Computed values

SevenNet-l3i5 (machine-learned potential) predicts that a neutral Mn antisite on the Fe site in MnFeNi<sub>2</sub> in P4/mmm (32-site supercell, all Δμ = 0 relative to the elemental phases) has a defect formation enthalpy ΔH<sub>f</sub> of 0.22 eV.

PET-MAD-S 1.6 (machine-learned potential) gives a neutral Sb vacancy defect in Pt<sub>2</sub>BiSb in P-6m2 (32-site supercell, all Δμ = 0 relative to the elemental phases) a defect formation enthalpy ΔH<sub>f</sub> of 1.87 eV.

optB88-vdW gives a neutral Al antisite on the Ru site in RuNi<sub>2</sub>Al<sub>3</sub> in P-3m1 (36-site supercell, all Δμ = 0 relative to the elemental phases) (remark: doubtful: it includes the strain energy of another functional's geometry) a defect formation enthalpy ΔH<sub>f</sub> of 1.44 eV.

DFT-LDA gives a neutral Si vacancy defect (site 4 of 4) in ordered Sn<sub>0.0625</sub>Si<sub>0.4375</sub>Ge<sub>0.5</sub> in P-42m (32-site supercell, all Δμ = 0 relative to the elemental phases) (remark: doubtful: it includes the strain energy of another functional's geometry) a defect formation enthalpy ΔH<sub>f</sub> of 2.67 eV.

r²SCAN+SOC predicts that a neutral Cu vacancy defect (next to 3 Al, 1 Co, 3 Cu and 4 Hf) in Hf<sub>2</sub>CoCu<sub>3</sub>Al<sub>2</sub> in P3m1 (32-site supercell, all Δμ = 0 relative to the elemental phases) (remark: doubtful: it includes the strain energy of another functional's geometry) has a defect formation enthalpy ΔH<sub>f</sub> of 1.52 eV.

HSE predicts that a neutral S vacancy defect (site 4 of 6) in a sheet of TiSnS<sub>3</sub>Se (36-site supercell, all Δμ = 0 relative to the elemental phases) has a defect formation enthalpy ΔH<sub>f</sub> of 1.44 eV.

HSE predicts that a neutral B interstitial in LaY2InO in P4/mmm (30-atom cell, from the pure elements) (remark: doubtful: it includes the strain energy of another functional's geometry) has a defect formation enthalpy ΔH<sub>f</sub> of 0.34 eV.

DFT-LDA gives a neutral Ba antisite on the Zr site in Ba<sub>3</sub>ScZr<sub>2</sub>O<sub>9</sub> in P-3m1 (30-site supercell, all Δμ = 0 relative to the elemental phases) (remark: doubtful: it includes the strain energy of another functional's geometry) a defect formation enthalpy ΔH<sub>f</sub> of 7.12 eV.

r²SCAN predicts that a neutral Mg vacancy defect (12-fold site) in CaMg<sub>6</sub>Cu<sub>6</sub> in P6/mmm (39-site supercell, all Δμ = 0 relative to the elemental phases) (remark: doubtful) has a defect formation enthalpy ΔH<sub>f</sub> of 0.10 eV.

MACE-MPA-0 (machine-learned potential) gives a neutral Ga vacancy defect (site 4 of 6) in Ga<sub>6</sub>N<sub>5</sub>Sb in Pm (24-site supercell, all Δμ = 0 relative to the elemental phases) a defect formation enthalpy ΔH<sub>f</sub> of 2.73 eV.

r²SCAN gives a neutral In vacancy defect in ordered LiInS<sub>0.5</sub>Te<sub>1.5</sub> in C2 (32-site supercell, all Δμ = 0 relative to the elemental phases) a defect formation enthalpy ΔH<sub>f</sub> of 3.62 eV.

r²SCAN+D3(BJ) gives a neutral In antisite on the Lu site in Ba<sub>2</sub>LuInSe<sub>5</sub> in P2<sub>1</sub> (36-site supercell, all Δμ = 0 relative to the elemental phases) a defect formation enthalpy ΔH<sub>f</sub> of 3.82 eV.

r²SCAN gives a neutral Hf antisite on the W site in HfTa<sub>2</sub>WSi<sub>2</sub> in Fmm2 (36-site supercell, all Δμ = 0 relative to the elemental phases) a defect formation enthalpy ΔH<sub>f</sub> of -1.01 eV.

GGA-PBEsol predicts that a neutral P antisite on the Mg site in MgIrP in Pnma (24-site supercell, all Δμ = 0 relative to the elemental phases) has a defect formation enthalpy ΔH<sub>f</sub> of 2.17 eV.

OFR2 predicts that a neutral In vacancy defect (next to 6 Ca and 3 Zn) in CaZnIn in P31m (27-site supercell, all Δμ = 0 relative to the elemental phases) (remark: doubtful: it includes the strain energy of another functional's geometry) has a defect formation enthalpy ΔH<sub>f</sub> of 0.83 eV.

GGA-PBEsol predicts that a neutral Ni vacancy defect in SrNi<sub>2</sub>Si<sub>2</sub> in I4/mmm (25-site supercell, all Δμ = 0 relative to the elemental phases) has a defect formation enthalpy ΔH<sub>f</sub> of 1.68 eV.